PBEsol gives Si: silicon with 2 Si added, in charge state +2, structure 8544f8 an energy change from the start of -0.85 eV.